Simulation summary

With DFT (r2SCAN), we obtain for orthorhombic MgHfPt2 (Cmcm) a resistivity × MFP, worst axis of 10.9 ×10⁻¹⁶ Ω m².
Calculations on orthorhombic HfCu7Al5 (Imm2) with DFT (r2SCAN) yield an atomic volume of 13 Å³/atom.
With DFT (r2SCAN), we obtain for orthorhombic SrLaRh2Ga4 (Amm2) a reflectivity at 450 nm of 48 %, a reflectivity at 550 nm of 49 %, a reflectivity at 633 nm of 54 % and a reflectivity at 650 nm of 56 %.
With DFT (r2SCAN), we obtain for CaMg3Ga4 (P4/mmm) a nearest-neighbour bond length d(Mg–Ga) of 2.86 Å and a nearest-neighbour bond length d(Ca–Ga) of 3.06 Å.
Calculations on monoclinic Sc4GaAsSe2 (P2/m) with DFT (r2SCAN) yield a C44 of 66.6 GPa, a C55 of 62.2 GPa, a C66 of 47.5 GPa, a C15 of -12.5 GPa, a C25 of 20.2 GPa and a C35 of 1.4 GPa.
Calculations on hexagonal Y8PtS3 (P63mc) with r²SCAN+rVV10 yield an electric field gradient V_zz at S of -1.71 ×10²¹ V/m², an EFG asymmetry parameter η at the S site of 0.98, a modulus of the sulfur nuclear quadrupole coupling e²Qq/h of 2.87 MHz and a highest-frequency S NQR line of 1.65 MHz.
With DFT (r2SCAN), we obtain for tetragonal MgRh4Si6 (I-42m) a CIELAB lightness L* of 69, a CIE 1976 a* coordinate of -1, a CIELAB b* (+ yellow, − blue) of 0.00 and a C*_ab of 1.
With DFT (r2SCAN), we obtain for hexagonal La3Ni2PtSn3 (P-62m) an average Bader volume of La of 22.3 Å^3, an average Bader volume of Ni of 20.1 Å^3, an average Bader volume of Pt of 24.2 Å^3 and an average Bader volume of Sn of 24.6 Å^3.